Simulation summary

1. Nd4O5Se in P-3m1, (01-11) slab: r2SCAN+rVV10 surface energy per unit area 1.11 J m-2
2. TiIn2Se5 in P-1, (001) slab: r2SCAN+rVV10 surface energy per unit area 0.31 J m-2
3. Si15As11 in P2/m, (102) surface: r²SCAN (remark: may be polar) surface energy per unit area 0.29 J m-2
4. HfGa4Lu3Cs7O16 in P-4, (110) slab: r²SCAN surface energy per unit area 0.78 J m-2